nickel zinc nitride Ni₃ZnN (Pm3̄m, cubic), substitutional O impurity at the N site, 1 of 8 replaced by r²SCAN => substitutional energy -0.79 eV
lanthanum telluride La₃Te₄ (I4̄3d, cubic), substitutional I impurity at the Te site, 1 of 16 replaced by r²SCAN+SOC (remark: doubtful: it includes the strain energy of another functional's geometry) => substitutional energy 0.81 eV